CH3N(CH)CH2 adsorbed on RuAl(110) exposing both Al and Ru atoms by optB88-vdW//rev-vdW-DF2 (remark: the same calculation in rev-vdW-DF2 missed its lab check) -> reaction energy to form it from the gases CH4, NH3 and H2 2.78 eV
Al(CH3)2 adsorbed on Al-terminated θ-CuAl2(001) precovered with 2.2 Me-amd per nm², 1.83 nm² cell, Me-amd: N,N'-dimethylacetamidinate by rev-vdW-DF2 (remark: this method missed its lab check on clean surfaces; the layer has a lower arrangement that the search missed) -> formation energy w.r.t. Al(s) + CH4(g) + H2(g) 0.53 eV
interstitial hydrogen close to the interface between Al2SiO5 and GaN(0001), at 2.8 Å from interface 2 into amorphous Al2SiO5 (GaN (000-1), N face, against Al2SiO5), q = +1: bonded to 1 O, q = -1: bonded to 1 Al, EF at the VBM of GaN, relative to the isolated H2 molecule by hybrid DFT (HSE06) (remark: one site in one model; not checked against measurements) -> formation energy of the defect with charge q = +1 -2.44 eV, formation energy of the defect with charge q = 0 2.36 eV
CH2OH on CH2CHCH2-precovered Mo(321) (2.7 CH2CHCH2/nm²), periodic surface cell of 1.11 square nanometres by r2SCAN+rVV10//rev-vdW-DF2 (remark: the same calculation in rev-vdW-DF2 missed its lab check on clean surfaces) -> reaction energy to form it from the gases CH4, H2O and H2 0.63 eV, weakening of adsorption relative to the clean surface (positive if weaker) 0.39 eV
interstitial fluorine in amorphous InGaZnO4, site where it relaxes to a fluoride ion in the -1 charge state, F coordinated to two Zn (2.01, 2.10 Å) and one In (2.27 Å), Fermi level at the CBM, referenced to ½F2 by DD-PBE0 (remark: a learned potential made the glass; not checked against measurements; one site in one model; includes a lasting rearrangement of the glass) -> formation energy at charge -1 -3.55 eV
OOH on (111)-oriented rhodium with a preadsorbed MeCp density of 1.9 × 10¹⁴ cm⁻², periodic surface cell of 1.57 square nanometres by RPBE//rev-vdW-DF2 (remark: the same calculation in rev-vdW-DF2 missed its lab check on clean surfaces; an adsorbed state may be short-lived) -> formation energy referenced to gas-phase H2O and H2 3.63 eV
CH2CH2I adsorbed on Ir(111) precovered with 3.1 acac per nm², 1.61 nm² cell, acac: acetylacetonate by rev-vdW-DF2 (remark: this method missed its lab check on clean surfaces; the layer rearranges into a higher form than its reference, and a lower one may exist; an adsorbed state may be short-lived; the layer has a lower arrangement that the search missed; the search may have missed a lower arrangement of the layer) -> reaction energy to form it from the gases CH4, HI and H2 1.13 eV
hydrogen atom adsorbed on Al/Co-terminated CoAl (110) at a CH3 precoverage of 6.6 per nm², periodic surface cell of 0.91 square nanometres by rev-vdW-DF2 (remark: this method missed its lab check on clean surfaces) -> formation energy relative to H2(g) -0.53 eV, weakening of adsorption relative to the clean surface (positive if weaker) 0.21 eV
interstitial F atom in the vicinity of the a-HfO2/a-InGaZn4O7 interface, 1.9 Å into the amorphous HfO2 from interface 1, bonded to 3 Hf at charge +1, bonded to 4 Hf at charge -1, Fermi level at the VBM of amorphous InGaZn4O7, against F2 molecules by HISS (remark: one site in one model; not checked against measurements) -> formation energy of the defect with charge q = -1 0.02 eV
SiFN(CH3)2 adsorbed on Si-terminated Mo5Si3(110) by RPBE//rev-vdW-DF2 (remark: the same calculation in rev-vdW-DF2 missed its lab check) -> formation energy against CH4(g), NH3(g), SiH4(g), HF(g) and H2(g) 0.54 eV
O interstitial in amorphous In-Ga-O (In:Ga = 1:1), mean over 6 sites with 2 In + 2 Ga around the defect's anion, Fermi level at the conduction band minimum, against ½O2 by hybrid DFT (HSE06) (remark: a learned potential made the glass; not checked against measurements, and a related check on crystals missed) -> formation energy at charge -2 -0.88 eV
atomic P adsorbed on Al/Cu-terminated η2-CuAl(001) (axes b < c < a) by RPBE//rev-vdW-DF2 (remark: the same calculation in rev-vdW-DF2 missed its lab check) -> formation energy referenced to gas-phase PH3 and H2 -1.05 eV